Simulation summary

According to r²SCAN, the (N$_{C}$–O$_{C}$) defect complex in 4H-carborundum (4H stacking, Q = -1 e, at C positions with 4-fold (1.89 Å) and 4-fold (1.88–1.90 Å) Si coordination) has a net atomic charge from Bader analysis for one C atom 2.8 Å from the center of the defect of -2.77 e, a net atomic charge from Bader analysis for one Si atom 3.1 Å from the center of the defect of 2.75 e, a net atomic charge from Bader analysis for one Si atom 3.2 Å from the center of the defect of 1.95 e, a net atomic charge from Bader analysis for one C atom 3.3 Å from the center of the defect of -2.75 e, a net atomic charge from Bader analysis for one Si atom 3.4 Å from the center of the defect of 2.82 e and a net atomic charge from Bader analysis for one C atom 4.0 Å from the center of the defect of -2.73 e.

At the r2SCAN on r2SCAN+rVV10 geometries level, a C atom (in C8H19N2OW; bonded to 3 H and C; one of 6 alike) of the adsorbed product of the step O-W(NtBu)2(NMe2)* + H2O → O-W(NtBu)2(OH)* + HNMe2 (earlier: W(NtBu)2(NMe2)2 binds at O-H and loses NMe2 as HNMe2) on surface-hydroxylated m-HfO$_2$(-111) (2.3 OH_t and 2.3 OH_br per nm²) (adsorbed at a surface density of 0.76 × 10¹⁴ per cm²) (remark: the product may have lower forms) shows a ground-state q$_{Bader}$(C) of -0.02 e, a final-state partial charge on C from Bader analysis, including the charge of the core hole of -1.11 e, a screening electrons gained by the adsorbate with the core hole (Bader count, which overstates charge transfer) of 0.17 and a peak-to-peak variation of the initial-state carbon 1s shift among like atoms of 0.58 eV.